Co2AlGe [Fm-3m], neutral Al-on-Ge antisite, 32-atom cell, from the pure elements
functional: HSE06 hybrid DFT
remark: doubtful: it includes the strain energy of another functional's geometry
E_form: -0.87 eV

NbWTi2O8 [Cmm2], neutral Ti vacancy (site 2 of 2), 24-atom cell, from the pure elements
functional: r2SCAN meta-GGA
E_form: 3.64 eV

ordered Cs0.5K1.5CuP [Pm], neutral Cs vacancy defect, 32-atom cell, μ_i = μ_i(pure element)
functional: r2SCAN meta-GGA
E_form: 0.85 eV

Mo6PtNi [P4/mmm], neutral Ni vacancy, 32-atom cell, from the pure elements
functional: DFT (PBEsol)
E_form: 3.12 eV

P2S6Ti [R3], neutral Li interstitial, 36-atom cell, μ_i = μ_i(pure element)
functional: HSE06+D3(BJ)
remark: doubtful: it includes the strain energy of another functional's geometry
E_form: -2.33 eV

Al9Cu2Ir [P4/mmm], neutral Ir vacancy defect, 48-atom cell, μ_i = μ_i(pure element)
functional: PET-MAD-S 1.6 (machine-learned potential)
E_form: 2.62 eV

Ti4WIn3 [P4/mmm], neutral W-on-In antisite (13-fold site), 32-atom cell, from the pure elements
functional: rev-vdW-DF2
remark: doubtful: it includes the strain energy of another functional's geometry
E_form: 0.29 eV

Au4BiPd3 [I4/mmm], neutral Au vacancy defect, 32-atom cell, μ_i = μ_i(pure element)
functional: DFT (PBEsol)
E_form: 0.95 eV

TaSn4S7Se3 [P3m1], neutral Sn-on-Se antisite (site 2 of 3), 45-atom cell, from the pure elements
functional: PET-OMAD-S (machine-learned potential)
remark: doubtful: it includes the strain energy of another functional's geometry
E_form: 0.71 eV

AuInLa3Mg2Pt2 [Amm2], neutral Mg on the In site, 36-atom cell, μ_i = μ_i(pure element)
functional: DFT (PBEsol)
E_form: 0.33 eV

Fe2Ni3Pt4 [C2/m], neutral Fe on the Ni site (next to 4 Fe and 8 Pt), 36-atom cell, μ_i = μ_i(pure element)
functional: MACE-MPA-0 (machine-learned potential)
E_form: 0.01 eV

Ti4WAl2C3 [R3m], neutral W-on-Al antisite (next to 6 Al and 6 Ti), 40-atom cell, from the pure elements
functional: HSE06 hybrid DFT
remark: doubtful: it includes the strain energy of another functional's geometry
E_form: 2.62 eV

NaLiY2F8 [Cmcm], neutral Li interstitial, 24-atom cell, from the pure elements
functional: AM05
remark: doubtful: it includes the strain energy of another functional's geometry
E_form: 1.51 eV

Sc2Ir5P2 [P4/mmm], neutral Ir interstitial, 36-atom cell, from the pure elements
functional: N12
remark: doubtful: it includes the strain energy of another functional's geometry
E_form: 3.25 eV

Al4MgO7 [C2/c], neutral Al vacancy defect (site 1 of 2), 48-atom cell, μ_i = μ_i(pure element)
functional: HSE06 hybrid DFT
E_form: 13.07 eV

AlBGaN3 [P21], neutral Ga vacancy defect, 36-atom cell, μ_i = μ_i(pure element)
functional: r2SCAN+D4
remark: doubtful: the cell isn't fully relaxed
E_form: 6.34 eV

Cr2N5TiW2 [P3m1], neutral W vacancy defect (site 1 of 2), 40-atom cell, μ_i = μ_i(pure element)
functional: vdW-DF2
remark: doubtful: it includes the strain energy of another functional's geometry
E_form: 0.53 eV

AsBiIn2 [P-4m2], neutral In vacancy defect, 32-atom cell, μ_i = μ_i(pure element)
functional: DFT (PBEsol)
E_form: 1.57 eV

Au2Cu3InSn6 [Cm], neutral Au on the Cu site (next to 1 Cu, 1 In and 6 Sn), 36-atom cell, μ_i = μ_i(pure element)
functional: DFT (PBEsol)
E_form: -0.35 eV

AuPd2Si4 [R-3m], neutral Pd vacancy defect, 28-atom cell, μ_i = μ_i(pure element)
functional: DFT (PBEsol)
E_form: 1.84 eV

ordered Ta0.375Nb0.625P [P1], neutral Nb on the Ta site (site 1 of 2), 32-atom cell, μ_i = μ_i(pure element)
functional: r2SCAN meta-GGA
E_form: -0.16 eV

InB4PSb4 [I-4], neutral In interstitial, 30-atom cell, from the pure elements
functional: r2SCAN meta-GGA
E_form: 4.64 eV

BFe6Si2 [P31m], neutral Fe vacancy defect (14-fold site), 27-atom cell, μ_i = μ_i(pure element)
functional: HSE06 hybrid DFT
remark: doubtful: it includes the strain energy of another functional's geometry
E_form: 1.45 eV

As4BGa4Sb [R3m], neutral As vacancy defect (site 1 of 4), 40-atom cell, μ_i = μ_i(pure element)
functional: vdW-DF2
E_form: 0.89 eV